Al2PSb (space group P-4m2), uniaxial [001] strain of -0.75%; PBEsol on HSE06 bands + spin-orbit coupling (remark: doubtful); isotropic average of the electron mobility at T = 300 K 752.8 cm2/V·s; electron mobility along the stress direction at 300 K 754.4 cm2/V·s; μ_n (⊥ stress, avg., 300 K) 752.0 cm2/V·s; 300 K hole mobility μ_p, avg. over crystal directions 612.0 cm2/V·s; hole mobility along the stress direction at 300 K 411.2 cm2/V·s